{"compound": "GeRhTe3", "system": "ultrathin sheet", "method": "r²SCAN", "EA [eV]": 4.31}
{"compound": "ScOI", "system": "ultrathin sheet", "method": "vdW-DF-cx", "EA [eV]": 3.86}
{"compound": "ordered Ga0.25Al0.75P0.25Sb0.75", "space_group": "R3m", "system": "(11-20)-oriented surface, 10.6 Å slab", "method": "HSE06", "EA [eV]": 4.14}
{"compound": "Ca2CdO3", "space_group": "Immm", "system": "(001)-oriented surface, 5.0 Å slab", "method": "PBEsol", "EA [eV]": 2.18}
{"compound": "AlVO4", "space_group": "Cmcm", "system": "(110)-oriented surface, 4.5 Å slab", "method": "PBEsol", "EA [eV]": 6.24}
{"compound": "vacancy-ordered double perovskite Rb2PdBr6", "system": "(110)-oriented surface, 7.3 Å slab", "method": "r2SCAN+D3(BJ)-ATM", "EA [eV]": 5.66}
{"compound": "Ba2MgF6", "system": "(100)-oriented slab, around 8 Å in thickness, indices relative to the ordered structure's axes, outermost F exchanged for Br", "method": "N12", "EA [eV]": 2.00}
{"compound": "AcHO2", "space_group": "P2_1", "system": "(100)-oriented surface, 17.0 Å slab", "method": "HSE06", "EA [eV]": 0.98}
{"compound": "BiAlO3", "system": "(001)-oriented slab, thickness ≈ 10 Å, indices referred to the ordered cell", "method": "r²SCAN", "EA [eV]": 3.82}
{"compound": "ZrI2", "system": "neutral I vacancy (site 2 of 2) in a sheet, 36-atom cell", "method": "sX-LDA", "remark": "doubtful", "EA [eV]": 3.90}
{"compound": "ordered In0.2Ga0.8As0.2Sb0.8", "space_group": "Cm", "system": "(010)-oriented surface, 4.3 Å slab", "method": "HSE06", "EA [eV]": 3.63}
{"compound": "K2NaScF6", "space_group": "I4/m", "system": "(100)-oriented surface, 8.9 Å slab", "method": "HSE12s", "EA [eV]": 1.46}
{"compound": "SrV3O8", "space_group": "C2/m", "system": "(100)-oriented surface, 4.3 Å slab", "method": "r2SCAN+rVV10", "EA [eV]": 5.60}
{"compound": "CsLaTe2", "space_group": "R3m", "system": "(11-20)-oriented surface, 4.7 Å slab", "method": "r²SCAN", "EA [eV]": 2.29}
{"compound": "RbLi2AcBi2", "space_group": "P-3m1", "system": "(11-20)-oriented surface, 7.3 Å slab", "method": "BEEF-vdW", "EA [eV]": 3.18}
{"compound": "SrSeO4", "space_group": "Cmcm", "system": "(001)-oriented surface, 11.3 Å slab", "method": "HSE06", "EA [eV]": 2.54}